Simulation summary

compound	case	method	remark	result
bilayer of GaSe-type GaInSe2 (Se-In-Ga-Se from the bottom) on SnSe2 in AbC BccB stacking	stacking listed bottom to top, anions in uppercase, layers strained to a common in-plane lattice constant	optB86b-vdW	not checked against measurements; sensitive to the choice of valence shells	energy relative to AbC AbbA stacking 7.52 meV per unit cell; interlayer spacing d (between the facing atomic planes) 3.071 Å
bilayer of GaSe-type GaInS2 (S-Ga-In-S from the bottom) on ZrS2 with its upper layer shifted 5/6 of the cell's long diagonal from AbC CaaC stacking	stacking letters from the bottom up, uppercase anions and lowercase cations, common strained lattice, AbC AbbA at a shift of 1/3	r2SCAN+rVV10	not checked against measurements	energy relative to AbC AbbA stacking 49.13 meV per unit cell; interlayer spacing d (between the facing atomic planes) 3.435 Å; potential step ΔV (upper minus lower vacuum) -336.5 mV
parallel bilayer of GaSe-type AlSe on ZrS2 with its upper layer shifted 1/6 of the cell's long diagonal from AbC CaaC stacking	stacking letters from the bottom up, uppercase anions and lowercase cations, common strained lattice, AbC AbbA at a shift of 1/3	r2SCAN+rVV10	not checked against measurements	energy relative to AbC AbbA stacking 42.60 meV per unit cell; interlayer spacing d (between the facing atomic planes) 3.507 Å; potential step ΔV (upper minus lower vacuum) 125.4 mV
a bilayer of GaSe-type GaInS2 (S-In-Ga-S from the bottom) on SnSe2 midway between AbC AbbA and AbC BccB stacking	sites lettered from the bottom, anions in capitals, strained to a common lattice	optB86b-vdW	not checked against measurements; sensitive to the choice of valence shells	energy relative to AbC AbbA stacking 18.90 meV per unit cell; interlayer spacing d (between the facing atomic planes) 3.141 Å